Simulation summary

With DFT-r2SCAN, we obtain for KAg2GaF6 (space group P21/c, No. 14) a calculated band gap of 2.47 eV.
With DFT-HSE06, we obtain for AmV2(P2O7)2 (space group P-1, No. 2) a calculated band gap of 0.20 eV.
Calculations on Cs5GeP3 (space group Pnma) with DFT-HSE06 yield a calculated band gap of 1.52 eV.
With DFT-r2SCAN, we obtain for KAuF4 (space group I4/mcm) a calculated band gap of 2.94 eV.
With DFT-HSE06, we obtain for SrAuO2 (space group C2/m, No. 12) a calculated band gap of 2.88 eV.
With DFT-r2SCAN, we obtain for Rb2HgZn3F12 (space group P21/m, No. 11) a calculated band gap of 0.00 eV.
With DFT-HSE06, we obtain for LiTi3Se6 (space group P-3m1, No. 164) a calculated band gap of 0.00 eV.
With DFT-HSE06, we obtain for Ba4MnN4 (space group P-1, No. 2) a calculated band gap of 0.48 eV.
With DFT-HSE06, we obtain for full-Heusler Ni2HfSn a calculated band gap of 0.00 eV. Experiment gives it a band gap of 0 eV (Heusler, a metal, no gap).
With DFT-r2SCAN, we obtain for LaRuGa (space group C2/m, No. 12) a calculated band gap of 0.00 eV.
With DFT-HSE06, we obtain for post-perovskite sodium nickel trifluoride a calculated band gap of 6.30 eV.
Calculations on Li4Ra3P4 (space group Immm, No. 71) with DFT-HSE06 yield a calculated band gap of 1.05 eV.
Calculations on Ca2Sb (space group I4/mmm, No. 139) with GW (G₀W₀@HSE06) yield a calculated band gap of 0.75 eV.
Calculations on RaMg2Se3 (space group Immm, No. 71) with r2SCAN+rVV10 yield a calculated band gap of 2.23 eV.
With DFT-HSE06, we obtain for POF (space group P21, No. 4) a calculated band gap of 5.20 eV.
With DFT-HSE06, we obtain for BiNb6Te8 (space group P-3, No. 147) a calculated band gap of 0.00 eV.